First-principles data

1. orthorhombic ordered GaP0.25As0.25Sb0.5 [Amm2], neutral P self-interstitial (P_i), 32-atom cell, from the pure elements: optPBE-vdW (remark: doubtful: it includes the strain energy of another functional's geometry) formation energy E_f 2.4 eV
2. rhombohedral Li2CaAg2As2(10-11) [R-3m], 11.2 Å film: LDA IP 3.9 eV
3. monoclinic Sn3GeSi2 [Cm], In on the Sn site (In_Sn) (site 2 of 6), 1 in 18: r²SCAN (remark: doubtful: the k-mesh, or the interpolation on it, may be too coarse) substitutional energy 0.2 eV
4. hexagonal U2Co3Si [P63/mmc], Ni on the Co site (Ni_Co), 16.7% Ni: PBEsol (remark: doubtful) total magnetic moment per cell 0.000 Bohr magnetons, largest local spin magnetic moment μ_spin 0.000 Bohr magnetons